Simulation summary

AuCsI₂ in P6₃/mmc, #194 was studied in HSE06+D3, where its volume equals 40.5 Å³/atom.